First-principles data

According to ωB97M-V/SMD//B3LYP-D4 with no outer waters, the water-solvated [MoO(C6H4O2)(OH)(H2O)] complex (distorted trigonal bipyramidal, doublet, ligand bound by 2 phenolic O; ligand, in any protonation state: catecholate) has an unpaired spin population on the Mo atom of 0.98.